When Sc solute atom at an Cd lattice site near the I2 SF on (0001) of hexagonal CdSe [P6_3mc] (q = +1) is calculated with r²SCAN (VASP), the Bader charge of Sc at the site nearest the fault plane is 1.8 e, the closest scandium–selenium contact at the position nearest the plane of the fault is 2.591 angstrom, the distance of the Sc atom from its nominal position when occupying the site nearest the fault plane is 0.01 angstrom, the QTAIM charge of Sc at a site remote from the fault is 1.8 e, the distance from Sc to its nearest Se neighbor in the bulk-like region far from the fault is 2.594 angstrom and the off-center displacement of Sc far from the fault is 0.02 angstrom. We ran r2SCAN on O on N's site next to Sc on Ga's site in wurtzite GaN [P63mc] (charge +1, atom: Sc with 3 N at 2.04 to 2.06 Å and 1 O at 2.08 Å, part of the defect) and found that its ground-state q_Bader(Sc) is 1.90 e.